Compound; Space group; System; Method; Remark; Surface energy [J/m2]
NaC; #142; (110)-oriented surface, slab thickness = 11.8 Å; DFT (r2SCAN); doubtful: it includes the strain energy of another functional's geometry; 0.5
MnSbS2Br; #12; (010)-oriented surface, slab thickness = 3.8 Å; PET-OMat-S (machine-learned potential); -; 0.2